Relaxed structures from a DFT study of these cases:
- a Si dangling bond (backed by two Si and one Ge, a centre of the Pb family) with As in place of the Si near the interface of SiO2 on Si0.75Ge0.25(001) strained to Si
- a Si dangling bond (backed by two Si and one Ge, a centre of the Pb family) near the interface of SiO2 on Si0.75Ge0.25(001) strained to Si

They can include metastable forms and reference structures, such as a clean host or a free molecule. Learned potentials proposed many of the starting structures, and made any amorphous part.

A periodic cell (AsGe20H5O69Si112, charge -2), relaxed in r2SCAN:
207
Lattice="10.8886 0 0 0 10.8886 0 0.5327 0.1803 30.2467" pbc="T T T"
O 2.833 8.22 0.128
O 8.347 2.73 0.236
Si 1.68 7.131 0.615
Si 1.318 1.316 0.736
Si 4.425 4.135 0.664
Si 3.95 9.333 0.651
Si 7.274 1.593 0.786
Si 7.486 7.405 0.795
Si 9.168 9.126 0.771
Si 9.455 3.793 0.861
Si 2.831 5.435 1.857
Si 2.847 0.051 1.986
Si 8.348 5.537 1.989
Si 0.114 8.225 1.987
Si 5.596 8.226 1.955
Si 5.706 2.793 2.074
Si 8.311 10.867 2.11
Si 0.06 2.62 2.191
Si 4.233 1.426 3.335
Si 1.527 4.08 3.322
Si 4.218 6.804 3.271
Si 7.029 4.168 3.419
Si 9.721 6.827 3.392
Si 1.496 9.566 3.363
Si 6.876 9.563 3.421
Si 9.622 1.301 3.54
Si 2.896 2.776 4.708
Si 2.89 8.184 4.661
Si 8.318 8.202 4.704
Si 8.323 2.774 4.793
Ge 0.15 5.41 4.766
Ge 5.544 5.46 4.752
Ge 5.517 10.915 4.795
Ge 0.135 10.833 4.852
Ge 1.555 6.84 6.141
Ge 1.544 1.413 6.163
Ge 6.944 1.42 6.19
Si 4.203 4.086 6.166
Si 9.674 4.063 6.2
Ge 6.97 6.86 6.159
Si 4.167 9.504 6.157
Si 9.62 9.481 6.198
Si 2.88 5.439 7.548
Si 8.313 5.427 7.529
Si 5.549 8.198 7.537
Si 11.005 8.153 7.53
Si 2.856 10.869 7.538
Si 8.302 10.879 7.548
Si 11.02 2.728 7.566
Si 5.546 2.761 7.555
Si 4.189 1.384 8.879
Si 9.64 1.373 8.914
Si 1.526 4.064 8.902
Si 6.961 4.077 8.899
Si 4.208 6.834 8.911
Si 9.654 6.798 8.886
Si 1.489 9.506 8.883
Si 6.932 9.53 8.903
Si 8.303 8.156 10.225
Si 2.882 2.73 10.278
Si 8.303 2.739 10.283
Ge 5.566 5.421 10.287
Ge 11.001 5.395 10.269
Si 2.853 8.195 10.267
Ge 10.984 10.839 10.289
Ge 5.523 10.9 10.27
Ge 1.526 1.356 11.681
Ge 6.898 1.412 11.709
Si 4.216 4.053 11.707
Si 9.653 4.051 11.703
Ge 1.52 6.788 11.679
Ge 6.977 6.821 11.697
Si 9.595 9.457 11.666
Si 4.158 9.558 11.685
Si 11.023 2.705 13.043
Si 10.938 8.093 13.019
Si 5.543 8.218 12.989
Si 8.218 10.801 12.99
Si 2.906 5.413 13.074
Si 8.332 5.409 13.091
Si 2.851 10.88 13.133
Si 5.523 2.764 13.166
Si 9.6 1.267 14.249
Si 1.435 9.404 14.338
Si 1.548 4.036 14.402
Si 4.264 6.877 14.376
Si 6.868 9.501 14.427
Si 6.975 4.111 14.497
Si 9.639 6.786 14.492
Si 4.166 1.404 14.557
Si 10.888 10.728 15.578
Si 8.362 2.622 15.699
Si 2.848 8.165 15.741
Ge 11.087 5.398 15.809
Ge 5.76 5.713 15.834
Si 8.265 8.204 15.796
Si 3.011 2.954 15.936
Ge 5.545 10.882 15.909
O 1.052 0.868 16.311
Si 10.064 3.605 16.98
Si 4.195 4.582 17.072
Si 1.816 6.564 17.123
Si 9.407 9.743 17.086
Si 7.279 1.136 17.158
As 3.759 9.766 17.241
Si 0.8 1.999 17.437
O 2.307 2.613 17.45
Ge 6.907 7.178 17.485
O 3.018 5.581 17.662
O 8.354 10.884 17.664
H 9.635 3.963 18.346
O 5.001 3.954 18.35
O 9.991 8.965 18.421
O 6.807 1.999 18.472
O 1.099 7.191 18.452
Si 5.298 8.587 18.538
O 11.202 1.217 18.776
Si 6.311 3.403 19.102
O 7.529 4.483 19.158
O 9.573 6.417 19.183
Si 10.623 7.665 19.159
Si 7.986 6.043 19.367
O 5.92 9.854 19.416
O 4.681 7.576 19.699
Si 10.914 1.236 20.352
O 5.84 3.125 20.613
O 9.323 1.178 20.717
O 11.024 8.128 20.664
O 0.658 2.597 20.926
Si 5.628 10.41 20.911
O 4.646 0.799 20.999
O 7.756 6.341 20.972
O 0.691 10.775 20.976
O 3.25 2.972 21.253
Si 4.531 7.684 21.31
Si 4.714 2.35 21.46
O 7.029 10.881 21.545
O 1.583 4.968 21.636
Si 10.923 9.434 21.609
O 3.015 7.278 21.705
O 4.916 9.204 21.742
Si 8.58 0.252 21.831
Si 1.775 3.349 21.805
O 9.344 9.714 21.873
O 5.496 6.676 22.122
Si 6.991 6.129 22.386
Si 2.321 6.083 22.545
O 6.966 4.571 22.855
O 5.209 2.527 22.997
O 0.782 9.165 23.01
O 8.713 0.975 23.263
O 1.523 2.841 23.316
O 3.473 5.271 23.344
O 7.639 6.983 23.607
O 1.327 6.693 23.656
Si 6.197 3.514 23.825
H 1.97 3.265 24.057
Si 0.637 8.059 24.176
O 9.98 7.745 24.426
Si 8.095 1.232 24.726
O 7.212 2.588 24.672
O 5.331 4.372 24.889
Si 3.919 5.145 24.884
Si 8.551 7.235 24.925
O 7.192 10.83 25.158
O 2.742 4.245 25.55
O 4.063 6.606 25.544
O 1.307 8.594 25.526
O 9.341 1.473 25.726
O 8.718 5.838 25.741
O 7.956 8.395 25.897
O 5.441 8.862 25.963
H 2.798 10.576 26.011
Si 6.887 9.588 26.17
O 0.768 2.726 26.398
Si 2.118 9.441 26.646
Si 4.545 7.688 26.657
Si 10.161 2.266 26.871
Si 2.043 3.603 26.866
O 9.351 3.638 27.197
Si 8.977 5.221 27.223
O 3.233 8.417 27.266
O 3.137 2.655 27.573
O 5.305 4.184 27.65
O 6.94 10.217 27.662
O 1.641 4.821 27.831
O 5.4 6.859 27.76
O 1.086 10.001 27.752
O 10.202 6.056 27.903
O 5.384 1.474 27.97
O 10.343 1.215 28.09
O 7.61 5.403 28.052
Si 4.589 2.851 28.263
Si 6.029 5.476 28.346
Si 6.166 0.267 28.746
Si 0.586 5.571 28.807
Si 11.039 10.81 28.808
O 9.947 9.79 29.428
O 1.388 6.776 29.516
O 5.114 10.224 29.543
H 7.727 7.341 29.606
O 7.234 0.982 29.709
O 4.449 3.15 29.843
O 10.905 4.492 29.848
O 5.776 5.393 29.942
H 2.376 2.473 30.024
O 1.022 0.409 30.062

A periodic cell (AsGe20H5O69Si112, charge -1, net moment 1 μB), relaxed in r2SCAN:
207
Lattice="10.8886 0 0 0 10.8886 0 0.5327 0.1803 30.2467" pbc="T T T"
O 2.825 8.209 0.141
O 8.338 2.721 0.245
Si 1.668 7.118 0.606
Si 3.944 9.327 0.641
Si 1.3 1.301 0.724
Si 4.415 4.128 0.65
Si 7.262 1.581 0.777
Si 9.448 3.789 0.849
Si 7.471 7.395 0.78
Si 9.157 9.118 0.761
Si 2.823 5.428 1.853
Si 2.837 0.047 1.979
Si 8.336 5.533 1.981
Si 0.106 8.216 1.979
Si 5.59 8.217 1.951
Si 5.694 2.784 2.065
Si 8.302 10.861 2.105
Si 0.055 2.618 2.185
Si 4.225 1.416 3.332
Si 1.517 4.077 3.323
Si 4.213 6.792 3.267
Si 7.016 4.161 3.411
Si 9.713 6.818 3.387
Si 1.486 9.561 3.356
Si 6.866 9.559 3.418
Si 9.62 1.292 3.531
Si 2.888 2.769 4.711
Si 2.883 8.18 4.66
Si 8.31 8.196 4.709
Si 8.32 2.767 4.788
Ge 0.148 5.412 4.766
Ge 5.541 5.455 4.75
Ge 0.132 10.828 4.848
Ge 5.514 10.914 4.795
Ge 1.55 6.838 6.138
Ge 1.534 1.405 6.159
Ge 6.941 1.416 6.185
Si 4.199 4.082 6.164
Si 9.671 4.062 6.193
Ge 6.96 6.851 6.154
Si 4.163 9.503 6.152
Si 9.618 9.479 6.196
Si 2.878 5.442 7.547
Si 8.311 5.428 7.528
Si 5.55 8.196 7.536
Si 11.007 8.153 7.532
Si 2.852 10.871 7.538
Si 8.3 10.882 7.549
Si 11.02 2.727 7.564
Si 5.55 2.759 7.554
Si 4.19 1.383 8.878
Si 9.642 1.37 8.918
Si 1.524 4.066 8.901
Si 6.958 4.08 8.902
Si 4.21 6.832 8.913
Si 9.656 6.794 8.886
Si 1.486 9.509 8.889
Si 6.93 9.531 8.903
Si 8.306 8.159 10.227
Si 2.886 2.735 10.279
Si 8.305 2.742 10.291
Ge 5.573 5.428 10.293
Ge 11.006 5.398 10.273
Si 2.854 8.197 10.275
Ge 10.992 10.849 10.297
Ge 5.526 10.903 10.272
Ge 1.534 1.362 11.685
Ge 6.897 1.411 11.708
Si 4.221 4.061 11.707
Si 9.659 4.055 11.707
Ge 1.52 6.789 11.68
Ge 6.983 6.824 11.7
Si 9.601 9.464 11.665
Si 4.166 9.56 11.688
Si 11.036 2.709 13.05
Si 10.947 8.098 13.024
Si 5.555 8.223 12.995
Si 8.22 10.812 12.993
Si 2.912 5.425 13.078
Si 8.339 5.418 13.098
Si 2.859 10.889 13.139
Si 5.535 2.769 13.169
Si 9.608 1.273 14.253
Si 1.443 9.411 14.343
Si 1.555 4.045 14.411
Si 4.275 6.882 14.382
Si 6.876 9.508 14.435
Si 6.984 4.118 14.505
Si 9.649 6.79 14.502
Si 4.179 1.407 14.566
Si 10.902 10.738 15.587
Si 8.374 2.631 15.706
Si 2.86 8.174 15.746
Ge 11.099 5.408 15.821
Ge 5.772 5.722 15.842
Si 8.274 8.21 15.807
Si 3.021 2.96 15.946
Ge 5.56 10.891 15.918
O 1.064 0.889 16.302
Si 10.075 3.613 16.989
Si 4.207 4.588 17.08
Si 1.829 6.574 17.133
Si 9.421 9.749 17.096
Si 7.292 1.145 17.166
As 3.771 9.777 17.237
Si 0.809 2.003 17.447
O 2.316 2.62 17.455
Ge 6.917 7.185 17.494
O 3.031 5.589 17.663
O 8.369 10.892 17.665
O 5.014 3.96 18.352
H 9.64 3.976 18.351
O 10.005 8.97 18.424
O 6.817 2.006 18.474
O 1.111 7.201 18.456
Si 5.305 8.596 18.544
O 11.204 1.207 18.771
Si 6.322 3.409 19.11
O 7.54 4.489 19.153
O 9.584 6.424 19.181
Si 10.634 7.671 19.17
Si 8 6.045 19.377
O 5.926 9.866 19.412
O 4.682 7.583 19.694
Si 10.922 1.238 20.353
O 5.85 3.129 20.617
O 9.331 1.183 20.717
O 11.033 8.133 20.672
O 0.67 2.605 20.903
Si 5.633 10.419 20.912
O 4.649 0.807 20.994
O 7.765 6.342 20.975
O 0.698 10.779 20.98
O 3.258 2.985 21.242
Si 4.533 7.689 21.309
Si 4.717 2.357 21.461
O 7.035 10.889 21.54
O 1.585 4.975 21.629
Si 10.928 9.441 21.617
O 3.018 7.283 21.702
O 4.921 9.21 21.736
Si 8.585 0.258 21.831
Si 1.78 3.357 21.793
O 9.347 9.719 21.87
O 5.501 6.678 22.112
Si 6.992 6.13 22.388
Si 2.324 6.088 22.542
O 6.965 4.573 22.858
O 5.208 2.53 22.998
O 0.78 9.171 23.02
O 8.714 0.977 23.265
O 1.523 2.84 23.3
O 3.475 5.273 23.339
O 7.638 6.987 23.607
O 1.333 6.698 23.656
Si 6.196 3.516 23.827
H 1.963 3.262 24.046
Si 0.638 8.058 24.18
O 9.983 7.736 24.433
Si 8.088 1.229 24.725
O 7.21 2.588 24.675
O 5.329 4.373 24.893
Si 3.915 5.143 24.88
Si 8.55 7.232 24.925
O 7.183 10.827 25.152
O 2.737 4.239 25.542
O 4.052 6.6 25.549
O 1.304 8.59 25.534
O 9.331 1.462 25.733
O 8.706 5.833 25.741
O 7.954 8.392 25.897
O 5.436 8.856 25.958
H 2.788 10.58 26.022
Si 6.882 9.583 26.16
O 0.759 2.718 26.393
Si 4.539 7.684 26.654
Si 2.115 9.439 26.651
Si 10.154 2.259 26.869
Si 2.036 3.596 26.854
O 9.347 3.632 27.202
Si 8.967 5.213 27.219
O 3.233 8.418 27.273
O 3.127 2.648 27.569
O 5.296 4.179 27.651
O 6.932 10.21 27.656
O 1.634 4.812 27.825
O 5.395 6.857 27.761
O 1.085 9.991 27.768
O 10.19 6.051 27.905
O 5.375 1.469 27.972
O 10.341 1.212 28.095
O 7.604 5.393 28.059
Si 4.577 2.846 28.256
Si 6.021 5.472 28.339
Si 6.159 0.259 28.734
Si 0.578 5.562 28.794
Si 11.025 10.799 28.805
O 9.927 9.778 29.422
O 1.378 6.766 29.513
O 5.107 10.217 29.54
H 7.718 7.337 29.591
O 7.226 0.966 29.707
O 4.432 3.143 29.84
O 10.903 4.485 29.845
O 5.767 5.389 29.94
H 2.361 2.442 29.998
O 0.986 0.385 30.085

A periodic cell (AsGe20H5O69Si112), relaxed in r2SCAN:
207
Lattice="10.8886 0 0 0 10.8886 0 0.5327 0.1803 30.2467" pbc="T T T"
O 2.817 8.199 0.151
O 8.329 2.713 0.251
Si 4.405 4.121 0.635
Si 1.657 7.105 0.594
Si 3.938 9.322 0.628
Si 1.284 1.287 0.71
Si 9.146 9.111 0.748
Si 7.251 1.57 0.765
Si 9.444 3.785 0.835
Si 7.457 7.383 0.762
Si 2.815 5.42 1.847
Si 5.584 8.208 1.943
Si 2.828 0.043 1.97
Si 8.325 5.529 1.971
Si 0.099 8.208 1.968
Si 5.684 2.775 2.054
Si 8.294 10.855 2.098
Si 0.051 2.615 2.178
Si 4.218 1.406 3.326
Si 1.506 4.075 3.321
Si 4.208 6.779 3.261
Si 1.476 9.556 3.346
Si 7.004 4.153 3.4
Si 9.706 6.809 3.379
Si 6.856 9.554 3.411
Si 9.618 1.283 3.52
Si 2.881 2.763 4.713
Ge 5.539 5.45 4.747
Si 2.877 8.175 4.658
Si 8.302 8.19 4.714
Si 8.317 2.759 4.784
Ge 0.146 5.414 4.764
Ge 0.129 10.825 4.843
Ge 5.513 10.914 4.792
Ge 1.544 6.836 6.135
Ge 6.951 6.841 6.15
Si 4.162 9.502 6.147
Ge 1.526 1.397 6.155
Ge 6.937 1.411 6.18
Si 4.198 4.08 6.16
Si 9.669 4.061 6.185
Si 9.617 9.479 6.194
Si 2.877 5.447 7.547
Si 8.31 5.431 7.528
Si 5.553 8.195 7.536
Si 11.012 8.155 7.537
Si 2.85 10.876 7.539
Si 0.134 2.727 7.564
Si 5.555 2.758 7.555
Si 8.3 10.887 7.552
Si 4.193 1.382 8.88
Si 9.646 1.369 8.924
Si 1.523 4.069 8.903
Si 6.957 4.083 8.907
Si 4.214 6.829 8.918
Si 9.661 6.791 8.889
Si 1.484 9.515 8.896
Si 6.928 9.534 8.904
Si 8.31 8.162 10.232
Si 2.892 2.739 10.283
Si 8.308 2.745 10.3
Ge 5.581 5.437 10.301
Ge 11.013 5.403 10.281
Si 2.858 8.199 10.284
Ge 5.532 10.908 10.277
Ge 11.002 10.859 10.308
Ge 1.543 1.368 11.692
Ge 6.898 1.414 11.711
Si 4.227 4.069 11.711
Si 9.666 4.061 11.713
Ge 1.522 6.792 11.685
Ge 6.99 6.828 11.706
Si 9.608 9.471 11.666
Si 4.175 9.564 11.693
Si 10.957 8.104 13.032
Si 5.568 8.23 13.005
Si 8.225 10.822 13
Si 11.047 2.716 13.061
Si 2.918 5.437 13.086
Si 8.348 5.428 13.108
Si 2.868 10.898 13.148
Si 5.547 2.777 13.176
Si 9.616 1.279 14.26
Si 1.564 4.055 14.422
Si 4.286 6.888 14.391
Si 1.452 9.418 14.351
Si 6.886 9.516 14.445
Si 6.992 4.127 14.515
Si 9.66 6.795 14.513
Si 4.191 1.413 14.576
Si 10.914 10.749 15.596
Si 8.385 2.641 15.714
Ge 11.11 5.417 15.834
Si 2.871 8.182 15.752
Si 8.285 8.217 15.818
Ge 5.783 5.731 15.852
Ge 5.572 10.899 15.927
Si 3.031 2.967 15.958
O 1.075 0.91 16.293
Si 10.086 3.62 17
Si 4.218 4.595 17.09
Si 1.841 6.585 17.143
Si 9.435 9.758 17.108
Si 7.304 1.153 17.176
As 3.781 9.789 17.237
Si 0.819 2.007 17.457
O 2.326 2.627 17.461
Ge 6.928 7.193 17.504
O 3.042 5.598 17.665
O 8.38 10.9 17.666
O 5.027 3.967 18.356
H 9.647 3.988 18.358
O 10.017 8.976 18.43
O 6.827 2.014 18.476
O 1.121 7.212 18.462
Si 5.311 8.605 18.551
O 11.209 1.195 18.766
Si 6.333 3.416 19.12
O 7.55 4.496 19.15
O 9.594 6.43 19.18
Si 10.645 7.678 19.182
Si 8.014 6.048 19.387
O 5.93 9.876 19.41
O 4.683 7.589 19.689
Si 10.928 1.238 20.354
O 5.859 3.134 20.623
O 9.337 1.186 20.714
O 11.041 8.139 20.681
O 0.678 2.612 20.881
Si 5.636 10.425 20.915
O 4.653 0.812 20.991
O 7.774 6.344 20.98
O 0.705 10.783 20.984
O 3.264 2.994 21.231
Si 4.534 7.692 21.308
Si 4.718 2.362 21.461
O 7.039 10.895 21.538
O 1.586 4.98 21.622
Si 10.933 9.447 21.627
O 3.019 7.287 21.697
O 4.925 9.212 21.732
Si 8.589 0.263 21.831
Si 1.784 3.362 21.781
O 9.352 9.724 21.871
O 5.503 6.678 22.102
Si 6.992 6.13 22.39
Si 2.325 6.091 22.538
O 6.965 4.574 22.86
O 5.204 2.533 23
O 0.78 9.176 23.031
O 8.715 0.984 23.264
O 1.523 2.835 23.283
O 3.477 5.275 23.334
O 7.632 6.99 23.608
O 1.337 6.7 23.654
Si 6.194 3.517 23.829
H 1.966 3.252 24.03
Si 0.637 8.054 24.183
O 9.983 7.725 24.434
Si 8.081 1.227 24.722
O 7.205 2.587 24.678
O 5.326 4.375 24.895
Si 3.91 5.139 24.875
Si 8.548 7.229 24.923
O 7.176 10.822 25.144
O 2.733 4.229 25.532
O 1.296 8.581 25.545
O 4.038 6.594 25.554
O 9.318 1.45 25.74
O 8.695 5.828 25.741
O 7.954 8.389 25.897
O 5.432 8.847 25.951
H 2.776 10.581 26.025
Si 6.877 9.577 26.148
O 0.749 2.709 26.387
Si 4.532 7.681 26.65
Si 2.11 9.434 26.652
Si 2.027 3.589 26.839
Si 10.146 2.252 26.866
O 9.342 3.626 27.207
Si 8.956 5.206 27.215
O 3.233 8.42 27.278
O 3.113 2.641 27.565
O 6.924 10.204 27.648
O 5.284 4.174 27.651
O 1.625 4.805 27.813
O 5.389 6.855 27.762
O 1.084 9.982 27.78
O 10.175 6.045 27.909
O 5.365 1.465 27.971
O 10.337 1.209 28.1
O 7.596 5.383 28.062
Si 4.563 2.84 28.248
Si 6.012 5.468 28.331
Si 6.151 0.252 28.72
Si 0.57 5.553 28.779
Si 11.012 10.79 28.799
O 9.909 9.766 29.415
O 1.369 6.756 29.507
O 5.102 10.21 29.535
H 7.709 7.33 29.574
O 7.218 0.953 29.702
O 4.415 3.135 29.836
O 10.905 4.477 29.842
O 5.757 5.385 29.937
H 2.346 2.416 29.974
O 0.953 0.364 30.104

A periodic cell (AsGe20H5O69Si112), relaxed in HSE06:
207
Lattice="10.8886 0 0 0 10.8886 0 0.5327 0.1803 30.2467" pbc="T T T"
O 2.829 8.193 0.177
O 8.331 2.715 0.278
Si 4.418 4.13 0.642
Si 1.671 7.099 0.612
Si 3.947 9.317 0.649
Si 1.294 1.278 0.72
Si 7.255 1.569 0.779
Si 7.473 7.383 0.789
Si 9.162 9.114 0.764
Si 9.448 3.783 0.856
Si 2.832 5.423 1.863
Si 2.828 0.031 1.986
Si 8.332 5.527 1.992
Si 0.109 8.202 1.98
Si 5.595 8.206 1.959
Si 5.686 2.773 2.06
Si 8.301 10.855 2.108
Si 0.061 2.609 2.184
Si 4.22 1.404 3.33
Si 1.518 4.071 3.324
Si 4.218 6.781 3.274
Si 7.007 4.149 3.408
Si 9.714 6.809 3.389
Si 1.481 9.548 3.36
Si 6.866 9.552 3.419
Si 9.625 1.282 3.527
Si 2.888 2.761 4.717
Si 2.885 8.173 4.667
Si 8.31 8.19 4.717
Si 8.323 2.758 4.786
Ge 0.156 5.41 4.767
Ge 5.545 5.447 4.754
Ge 0.134 10.821 4.848
Ge 5.517 10.914 4.794
Ge 1.551 6.832 6.139
Ge 1.531 1.396 6.157
Ge 6.943 1.41 6.182
Si 4.202 4.077 6.164
Si 9.675 4.059 6.185
Ge 6.958 6.84 6.153
Si 4.168 9.502 6.15
Si 9.62 9.477 6.199
Si 2.883 5.444 7.549
Si 8.318 5.429 7.526
Si 5.557 8.195 7.535
Si 11.016 8.153 7.535
Si 2.857 10.873 7.538
Si 0.138 2.726 7.563
Si 5.56 2.757 7.554
Si 8.305 10.885 7.551
Si 4.197 1.382 8.874
Si 9.649 1.369 8.919
Si 1.528 4.067 8.898
Si 6.963 4.081 8.901
Si 4.217 6.83 8.914
Si 9.665 6.791 8.883
Si 1.489 9.512 8.89
Si 6.933 9.533 8.9
Si 8.314 8.161 10.223
Si 2.896 2.738 10.274
Si 8.31 2.744 10.292
Ge 5.586 5.436 10.292
Ge 11.017 5.404 10.273
Si 2.86 8.199 10.276
Ge 5.537 10.909 10.27
Ge 11.005 10.857 10.298
Ge 1.547 1.366 11.68
Ge 6.901 1.414 11.706
Si 4.23 4.067 11.698
Si 9.667 4.061 11.7
Ge 1.525 6.793 11.68
Ge 6.992 6.828 11.694
Si 9.611 9.47 11.655
Si 4.175 9.565 11.681
Si 11.048 2.716 13.041
Si 10.958 8.109 13.023
Si 5.566 8.23 12.987
Si 8.23 10.817 12.989
Si 2.925 5.434 13.072
Si 8.349 5.426 13.092
Si 2.87 10.897 13.136
Si 5.544 2.777 13.165
Si 9.623 1.28 14.24
Si 1.456 9.422 14.34
Si 1.565 4.051 14.398
Si 4.287 6.888 14.373
Si 6.883 9.513 14.426
Si 6.991 4.128 14.495
Si 9.655 6.798 14.493
Si 4.188 1.411 14.562
Si 10.911 10.75 15.581
Si 8.385 2.639 15.682
Si 2.877 8.182 15.736
Ge 11.112 5.418 15.798
Ge 5.785 5.734 15.833
Si 8.271 8.209 15.797
Si 3.022 2.965 15.938
Ge 5.57 10.892 15.908
O 1.062 0.892 16.31
Si 10.082 3.625 16.96
Si 7.304 1.156 17.145
Si 4.213 4.593 17.064
Si 1.839 6.582 17.117
Si 9.422 9.752 17.073
As 3.788 9.786 17.219
Si 0.81 2.016 17.445
O 2.315 2.631 17.435
Ge 6.923 7.189 17.496
O 3.038 5.597 17.636
O 8.377 10.901 17.629
O 5.031 3.97 18.323
H 9.629 4.009 18.308
O 6.828 2.026 18.438
O 1.108 7.205 18.428
O 10.009 8.964 18.384
Si 5.31 8.607 18.548
O 11.195 1.248 18.773
Si 6.329 3.416 19.094
O 7.546 4.495 19.139
O 9.589 6.435 19.174
Si 10.64 7.681 19.151
Si 8.014 6.043 19.381
O 5.921 9.879 19.404
O 4.69 7.596 19.692
Si 10.921 1.264 20.359
O 5.844 3.128 20.59
O 11.046 8.163 20.638
O 9.335 1.208 20.729
O 0.672 2.627 20.906
Si 5.635 10.429 20.907
O 4.65 0.813 20.983
O 7.778 6.33 20.973
O 0.7 10.801 20.965
O 3.258 2.992 21.232
Si 4.547 7.7 21.309
Si 4.715 2.362 21.445
O 7.04 10.898 21.521
O 1.595 4.984 21.644
Si 10.931 9.46 21.594
O 3.037 7.283 21.698
O 4.926 9.222 21.729
Si 8.587 0.264 21.824
Si 1.788 3.366 21.796
O 9.35 9.729 21.836
O 5.527 6.704 22.108
Si 7.008 6.135 22.39
Si 2.334 6.102 22.547
O 6.955 4.582 22.861
O 5.211 2.536 22.976
O 0.771 9.185 22.998
O 8.709 0.952 23.271
O 1.538 2.835 23.296
O 3.48 5.291 23.35
O 1.343 6.726 23.649
O 7.672 6.98 23.603
Si 6.19 3.514 23.818
H 1.967 3.259 24.044
Si 0.647 8.084 24.168
O 10.001 7.755 24.451
Si 8.081 1.226 24.722
O 7.205 2.582 24.655
O 5.316 4.349 24.893
Si 3.914 5.136 24.886
Si 8.568 7.242 24.926
O 7.175 10.834 25.169
O 2.728 4.24 25.545
O 1.325 8.637 25.506
O 4.065 6.583 25.567
O 9.32 1.471 25.73
O 8.727 5.85 25.752
O 7.953 8.399 25.888
O 5.438 8.845 25.971
H 2.807 10.609 26.067
Si 6.878 9.581 26.161
O 0.758 2.708 26.399
Si 4.538 7.677 26.661
Si 2.123 9.45 26.651
Si 2.031 3.591 26.849
Si 10.15 2.256 26.863
O 9.354 3.634 27.205
Si 8.972 5.214 27.221
O 3.229 8.413 27.268
O 3.127 2.653 27.57
O 5.309 4.169 27.663
O 6.918 10.205 27.662
O 1.622 4.795 27.831
O 5.386 6.851 27.778
O 1.08 9.975 27.773
O 10.186 6.043 27.932
O 5.363 1.465 28.001
O 10.333 1.197 28.084
O 7.605 5.396 28.055
Si 4.572 2.848 28.26
Si 6.025 5.468 28.338
Si 6.154 0.252 28.739
Si 0.577 5.546 28.801
Si 11.018 10.79 28.794
O 9.926 9.769 29.433
O 1.387 6.739 29.531
H 7.73 7.321 29.602
O 5.115 10.211 29.564
O 7.223 0.954 29.717
O 4.411 3.159 29.842
O 10.907 4.481 29.867
O 5.779 5.382 29.944
H 2.391 2.409 30.01
O 0.967 0.381 30.083
